First-principles data

| crystal | space group | case | method | remark | result |
|---|---|---|---|---|---|
| orthorhombic Cd2FeHgTe4 (cadmium iron mercury telluride) | Pmm2 | +2.25% [010] uniaxial strain, lateral dimensions fixed | BEEF-vdW | - | net magnetic moment μ 0.0 μB per atom |
| trigonal Cr1 O6 Rb1 Te1 | P312 | - | PET-OMat-S (machine-learned potential) | - | bulk modulus B_0 48 GPa |
| rhombohedral Mg2 S5 Se2 Sn5 | R3m | biaxial ε_∥ = -1.6%, (10-10) plane | r²SCAN | - | DOS near E_F (about ±0.4 eV) 0.050 states/eV per atom; elastic strain energy 3.862 meV atom⁻¹; avg. in-plane stress (+ = tension) -1.691 GPa |
| tetragonal K4WO5 (potassium tungsten oxide) | I4 | biaxial ε_∥ = -1%, (110) plane | DFT-LDA | - | calculated lowest direct bandgap 3.063 eV |
| Y8C2BiSb3 | Amm2 | - | BEEF-vdW | doubtful: it includes the strain energy of another functional's geometry | ΔH_f -0.8 eV/atom |
| orthorhombic Fe-Ir compound Fe3Ir13 | Amm2 | - | r2SCAN+rVV10 | - | DOS near E_F (about ±0.4 eV) 0.884 states/eV per atom; degree of spin polarisation around E_F 0.92 %; maximum site-projected spin moment 3.250 μB |
| orthorhombic YGaSe3 (yttrium gallium selenide) | Pnma | - | MACE-MPA-0+D3(BJ) (machine-learned potential) | - | mean atomic volume 22 Å^3/atom |
| monoclinic ordered Zr0.8Ti0.2Se | C2/m | - | SevenNet-0 (machine-learned potential) | - | Voigt–Reuss–Hill shear modulus 39.91 GPa; E_VRH 102.5 GPa; Hill-averaged Poisson ratio 0.284; isotropic aggregate V_P 4.593 km/s; transverse elastic wave velocity in the polycrystal 2.521 km/s; Debye characteristic temperature from elastic data 301.6 K |